Calculated properties

r2SCAN+rVV10 gives ZrO2, tetragonal, S.G. P42/nmc, cation sites 9.38% Sc and 9.38% V (stress-free, one quasi-random Zr26Sc3V3O64 cell) an O effective coordination number of 2.9 and a d_mean(O), bond length of 2.061 Å.
r2SCAN+rVV10 gives polar orthorhombic Hf0.5Zr0.5O2 (space group 29) with cation-site Ga at 6.25% and compensating O vacancies on 1.56% of the O sublattice ((001) film at +2% biaxial strain, one quasi-random Hf15Zr15Ga2O63 cell) an O effective coordination number of 3.2 and a d_mean(O), bond length of 2.128 Å.
r2SCAN+rVV10 predicts that layered hexagonal (held flat) Al0.67Sc0.33N with O on 12.5% of the anion sites and compensating vacancies on 4.17% of the cation sites (stress-free, one quasi-random Al30Sc16N42O6 cell) has an O effective coordination number of 3.5 and a d_mean(O), bond length of 1.999 Å.
r2SCAN+rVV10 gives Hf0.25Zr0.75O2 in the antipolar Pbca structure with a cation-site Ce doping level of 3.12% (stress-free, one quasi-random Zr24Hf7CeO64 cell) an O effective coordination number of 3.4 and a d_mean(O), bond length of 2.148 Å.